First-principles data

Q: What does r2SCAN+rVV10 give for a single S adatom on bare β-Si3N4(0001) (remark: the surface is metastable, as it has a lower form)?
A: The distance to the nearest Si atom (at the easiest hop's saddle) is 2.23 Å, the height above the clean surface's outermost atom (at the easiest hop's saddle) is 0.75 Å, the Bader charge (at the easiest hop's saddle) is -0.43 e and the magnitude of its Hirshfeld spin moment (at the easiest hop's saddle) is 0.00 μB.

Q: What does r2SCAN+rVV10 give for a single C adatom on bare NiSi(010), in the setting Pnma, whose b is the shortest axis (remark: probably depends on the cell's size; the thin slab distorts; the surface is metastable, as it has a lower form)?
A: The distance to the nearest Si atom (at the easiest hop's saddle) is 1.82 Å, the height above the clean surface's outermost atom (at the easiest hop's saddle) is 0.41 Å, the Bader charge (at the easiest hop's saddle) is -1.44 e and the magnitude of its Hirshfeld spin moment (at the easiest hop's saddle) is 0.00 μB.

Task: estimate the r2SCAN+rVV10 result for a single Cl adatom on bare CoSi2(111), ending in a Si-Co-Si trilayer.
Answer: distance to the nearest Si atom (at its lowest site) 2.17 Å, height above the clean surface's outermost atom (at its lowest site) 1.65 Å, Bader charge (at its lowest site) -0.68 e and magnitude of its Hirshfeld spin moment (at its lowest site) 0.00 μB